{"compound": "Co(Me-amd)2 adsorbed on Si-terminated CoSi2(111) precovered with 16.1 Si per nm²", "system": "1.49 nm² cell, Me-amd: N,N'-dimethylacetamidinate", "method": "optB88-vdW//rev-vdW-DF2", "remark": "the same calculation in rev-vdW-DF2 missed its lab check on clean surfaces", "energy of adsorption (negative = exothermic) [eV]": -3.95, "weakening of adsorption relative to the clean surface (positive if weaker) [eV]": 0.14}